First-principles data

r2SCAN+rVV10 gives CF2-adsorbed α-cristobalite SiO2 (101) surface, 4.9 single silanol groups/nm² (0.61 intact molecules per nm²) (remark: at best metastable, as a reacted form is lower in r2SCAN+rVV10) a shortest nonbonded C···H distance between adsorbate C and surface H of 2.02 angstrom and a largest change in d(C–F) from the free to the adsorbed molecule of -0.012 angstrom.

r2SCAN+rVV10 predicts that Sn(OtBu)4 adsorbed on hydroxylated α-Al2O3(0001), with 15.3 bridging OH per nm² (0.73 intact molecules per nm²) has a shortest nonbonded C···H distance between adsorbate C and surface H of 2.39 angstrom and a largest change in d(Sn–O) from the free to the adsorbed molecule of 0.010 angstrom.

r2SCAN+rVV10 gives Ta(NMe2)5 adsorbed on β-Si3N4(0001) with 6.0 NH2 and 6.0 NH per nm² (0.67 intact molecules per nm²) a shortest nonbonded C···H distance between adsorbate C and surface H of 2.50 angstrom and a largest change in d(Ta–N) from the free to the adsorbed molecule of 0.013 angstrom.